Calculated properties

crystal, symmetry, system, functional, remark, result
pristine Rh(111), -, "ordered monolayer of the thiol C7H8S (R-SH → RS* + ½ H2, R = benzyl), 4.6 molecules per nm², 2 per cell", rev-vdW-DF2, this kind of calculation missed its lab check; such tilts were far too large, mean θ_tilt (tail axis to surface normal) 19.5 °
bare TiN(100), -, "ordered monolayer of the amine C4H11N (R-NH2 → RNH2*, R = butyl)", optB88-vdW on rev-vdW-DF2 geometries, this kind of calculation missed its lab check, "packing density with the lowest energy per molecule among 3.2, 3.74 and 4.48 3.20 molecules/nm²"
indium phosphide, -, "vacancy-carbon pair (V_P–C_P), charge 0, atom: In with 1 C at 2.18 Å and 2 P at 2.55 to 2.56 Å, 2.2 Å from the defect", r2SCAN ΔSCF, "such values missed their lab check, which had only other elements; one k-point can split like atoms by about 0.3 eV", binding-energy shift of the In 3d photoemission peak from its position in the defect-free material 0.25 eV; initial-state In 3d binding-energy shift with respect to the pristine crystal 0.26 eV; core-hole screening component of the indium 3d XPS chemical shift vs. the defect-free crystal -0.01 eV
Si3Ge (P-4m2) with Te on 3.12% of the Ge sites (3.8×10²⁰ cm⁻³), -, "ordered alloy, periodic array of neutral dopants, at the undoped r2SCAN lattice, no spin-orbit coupling", HSE06 on r2SCAN geometries, this method missed its lab check; the sampled k-points may miss some valleys, electron optical mass in the jellium-doped pure host at equal carrier density 0.429 m_0; unscreened plasma energy E_p of the undoped host with an equal conduction-electron density on a uniform positive background 1.56 eV
"amorphous mixed oxide of indium, gallium and zinc in the atomic proportions 3:1:1", -, O atom (of those within 4 Å) whose 1s level changes most at an O vacancy (charge 0), LAK with a full core hole on r2SCAN geometries, such values missed their lab check; a learned potential made the glass; some sites may ionize in a larger cell; some sites aren't minima in HSE06; some sites include a lasting rearrangement of the glass, "O K-edge XAS onset energy averaged over 31 sites (at a cross section of 0.25 Mb, broadened by 1 eV, aligned to the experimental ZnO peak) 531.49 eV; min E_onset of the O K edge (31 sites, σ_abs = 0.25 Mb, broadening 1 eV, aligned to exp. ZnO peak) 529.68 eV; O K-edge XANES onset energy (maximum across 31 sites, 0.25 Mb cross-section criterion, 1 eV broadening, energy scale aligned with the measured ZnO peak) 532.51 eV; standard deviation (1σ) of the O K-edge absorption onset over 31 sites 0.67 eV; site-averaged oxygen K-edge X-ray absorption onset for the 3 atoms bound to 2 indium and 1 gallium (taken at 0.25 Mb after 1 eV broadening and calibration to the experimental peak of ZnO) 531.49 eV; onset energy E_onset of the O K absorption edge at 0.25 Mb (average of the 3 sites with a first coordination shell of 2 In, 1 Ga and 1 Zn, 1 eV broadening, calibrated against the measured ZnO peak) 531.83 eV"
α-alumina, R-3c, "yttrium-yttrium pair (Y_Al–Y_Al), charge +2, spin 1, about C1 symmetry, nucleus: O with 2 Al at 1.86 to 1.95 Å and 2 Y at 2.13 to 2.25 Å, 6.0 Å from the atom with the most spin", HSE06, -, atomic p spin population ρ_p (PAW sphere) 0.248 electrons
monoclinic HfO2, P21/c, "Tc on Hf's site, charge +2, spin 1/2, about C1 symmetry, nucleus: O with 1 Tc at 2.00 Å and 3 Hf at 2.22 to 2.38 Å, 2.0 Å from the atom with the most spin", DD-PBE0 on HSE06 geometries, -, ¹⁷O hyperfine coupling (A_xx + A_yy + A_zz)/3 -1.98 MHz; ¹⁷O anisotropic hfi parameter (A∥ − a)/2 -9.64 MHz; e²qQ/h for ¹⁷O -5.43 MHz; integrated spin magnetization in the atom's Voronoi volume 0.040 electrons
gallium nitride, -, "fluorine-scandium pair (F_i–Sc_Ga), charge 0, spin 1/2, about Cs symmetry, nucleus: Ga with 4 N at 1.95 Å, 1.95 Å from the atom with the most spin, mean of 2 alike", HSE06, this charge is never the stable one, ⁶⁹Ga quadrupole coupling constant 17.3 MHz; EFG asymmetry parameter η 0.62; integrated spin magnetization in the atom's Voronoi volume -0.007 electrons; PAW-sphere s spin population of the atom -0.004 electrons; atomic p spin population ρ_p (PAW sphere) -0.010 electrons; d contribution to the site's PAW-sphere spin magnetisation 0.004 electrons
amorphous In-Ga oxide (In:Ga = 2:1), -, "O atom (bonded to 4 In at 2.08 to 2.24 Å), defect-free, quenched sample 3", LAK on r2SCAN geometries, such values missed their lab check; a learned potential made the glass, C_Q(¹⁷O) 2.20 MHz
missing oxygen atom with 2 added hydrogen atoms near the Si(001)/HfO2 interface, -, "2.7 Å into the amorphous HfO2 from interface 1, the upper (001) face of Si against HfO2", TASK, one site in one model; the same calculation in HSE06 missed its lab check, energy of the +2/0 charge transition level above the valence-band maximum of silicon 0.66 eV
gaseous IrCp(NCMe), -, name: (acetonitrile)(cyclopentadienyl)iridium, binary-encounter-Bethe (BEB) theory on Hartree-Fock orbitals with an ωB97M-V threshold, not checked against measurements, total electron impact ionisation cross-section at 8 eV 0.0541 Å²; total electron impact ionisation cross-section at 10 eV 0.521 Å²; total electron impact ionisation cross-section at 12 eV 1.67 Å²; total electron impact ionisation cross-section at 15 eV 3.85 Å²; total electron impact ionisation cross-section at 20 eV 8.37 Å²; total electron impact ionisation cross-section at 30 eV 15.2 Å²
cubic MgZn3Se4, P-43m, "platinum substituting for zinc, an ordered alloy", r2SCAN, this charge state isn't settled, QTAIM charge of the Pt atom with the defect in the +1 charge state 0.19 e
cubic InAl3P4, P-43m, "manganese substituting for aluminum, an ordered alloy, in the growth that favours it most, with chemical potentials relative to the elements of -1.01 eV for Mn and -1.28 eV for Al", r2SCAN with HSE06 band edges, not checked against measurements, charge-state +2 formation energy (E_F at the VB maximum) 0.99 eV; charge-state +1 formation energy (E_F at the VB maximum) 0.68 eV; charge-state 0 formation energy (E_F at the VB maximum) 1.13 eV; charge-state -1 formation energy (E_F at the VB maximum) 1.97 eV; formation energy (E_F = E_g/2) 0.77 eV
"I-doped ZnSe (F-43m, 6.25% of Se sites substituted, 1.4×10²¹ cm⁻³)", -, "periodic array of neutral dopants, at the undoped r2SCAN lattice, no spin-orbit coupling", LAK on r2SCAN geometries, not checked against measurements; the sampled k-points may miss some valleys, Fermi level relative to the conduction band minimum 1.192 eV
layered hexagonal (held flat) AlN with Ca on 16.7% of the cation sites and Ti on 16.7% of the cation sites, -, "clamped to the wurtzite phase's (0001) plane at -2% biaxial strain, one quasi-random Al32Ca8Ti8N48 cell", PBEsol, not checked against measurements, energy relative to the wz film 430.1 meV per formula unit
"transition state 1 of the GaCl2(H2O)-AsH2 + OH⁻ reaction in water (Ga–As scission, cluster model of GaAs)", -, "3 further explicit waters, etchant at 1 mol/L, hydrolysis; at this point: Ga-O forms and Ga-As breaks", ωB97M-V/SMD//B3LYP-D4, -, bond order (Wiberg) of the Ga–As linkage to the departing fragment 0.26; net atomic charge of the gallium centre from intrinsic atomic orbitals 0.97 e; net atomic charge of the leaving As from IAO population analysis -0.58 e; WBI of the forming Ga–O bond 0.45